We ran PBEsol on LaCaS2 in P4/mmm and found that its min. optical phonon freq. at Γ (imag. as negative) is 110.1 cm-1.
We ran PBEsol on Zn2Cd2Se3Te in R3m and found that its min. optical phonon freq. at Γ (imag. as negative) is 28.95 cm-1.
We ran PBEsol on Sn2Rh in Fm-3m and found that its min. optical phonon freq. at Γ (imag. as negative) is 143.4 cm-1.
When AlPtSc in Pnma is calculated with PBEsol, the min. optical phonon freq. at Γ (imag. as negative) is 51.88 cm-1.